DFT results

monoclinic ZrO2, fluorine-on-oxygen substitution (F_{O}), lowest-energy structure taken separately for each charge by hybrid DFT (HSE06) (remark: not checked against measurements) => trace of the relaxation volume tensor for q = +1, EF at the VBM 0.5 Å³, trace of the relaxation volume tensor for q = +1, EF at the CBM 0.0 Å³, formation energy shift per percent of tensile biaxial (001) strain, q = +1, at EF = EV 24 meV/%, strain derivative of the defect formation energy under uniaxial tension along [100], charge state +1, Fermi level at the VBM 25 meV/%
elementary step Al(C2H5)2I* → Al(C2H5)2* + I* on the Al-terminated (110) surface of γ-TiAl by harmonic transition-state theory on RPBE//rev-vdW-DF2 (remark: no saddle was found on the path; a reactant or product has no intact minimum; further bonds break past the saddle) => log10 of the reactive sticking probability at 300 °C -2.7
InGaZnO4 in a low-density amorphous state at 5.53 g/cm³, O atom (bonded to 3 In and 1 Zn; to 2 In and 1 Zn without the defect; 3.91 Å from the defect) at an O vacancy (charge 0; the missing O was bonded to 3 In and 1 Ga; nearest metals In at 1.5 Å, Ga at 1.8 Å, In at 2.6 Å, In at 2.7 Å and Ga at 3.2 Å) by LAK on r2SCAN geometries (remark: such values missed their lab check; a learned potential made the glass; includes a lasting rearrangement of the glass) => C_Q(¹⁷O) -2.45 MHz
SiHCl2 adsorbed on the O-precovered (12.1 nm⁻²), Si-terminated (112) surface of tetragonal MoSi2, surface cell area 1.24 nm² by RPBE//rev-vdW-DF2 (remark: the same calculation in rev-vdW-DF2 missed its lab check on clean surfaces; the surface itself rearranges; an adsorbed state may be short-lived; the layer has a lower arrangement that the search missed; may include a further rebuilding of the surface) => ΔE_ads relative to the clean surface (positive = weaker adsorption) 1.08 eV
gaseous Ir(CO)(PH3), name: carbonyl(phosphine)iridium by ωB97M-V//ωB97X-D3(BJ) (remark: not checked against measurements; unsure, as CCSD(T) disagrees) => vertical detachment energy (VDE) of the anion 1.65 eV
gas-phase reaction ZrCl4(NMe3) → ZrCl4 + NMe3 by a collision-limit estimate on ωB97M(2)//PBE0-D3(BJ) (remark: not checked against measurements) => log10 of the upper limit to the high-pressure-limit rate constant (s⁻¹) at 200 °C 7.2, log10 of the upper limit to the high-pressure-limit rate constant (s⁻¹) at 300 °C 9.1, log10 of the upper limit to the high-pressure-limit rate constant (s⁻¹) at 400 °C 10.5
TiSi2 (space group Fddd, orthorhombic), freestanding NW (wire axis ∥ [100], D = 1.21 nm), axes chosen so that a < b < c, 39-atom Ti13Si26 repeat unit by RPBE on rescaled r2SCAN geometries (remark: this method missed its lab check on elements' work functions; partly reconstructed from the ideal cut) => work function 4.05 eV
bare ruthenium(0001), reaction Ru(EtCp)2 → C14H17Ru* + H* (by C-H scission; Ru(EtCp)2 = bis(ethylcyclopentadienyl)ruthenium) at a full inhibitor layer of chlorotrimethylsilane (bound by SiMe3Cl → SiC3H8Cl* + ½ H2; 1.9 per nm²), less one molecule per cell,, lateral cell area 1.57 nm², under 10 Pa of gas by transition-state theory on rev-vdW-DF2//r2SCAN+rVV10 (remark: not checked against measurements; an unconfirmed saddle; the inhibitors move aside, over an unknown barrier; the reference layer relaxed to a lower form; with estimated vibrations) => Arrhenius activation energy of the reaction from the adsorbed state at 250 °C 0.46 eV, base-10 logarithm of the unimolecular rate constant from the adsorbed state in s⁻¹ at 250 °C 8.6, log10 kr (reverse reaction, kr in s⁻¹) at 250 °C 9.7, log10 of the reaction probability at 250 °C 0.0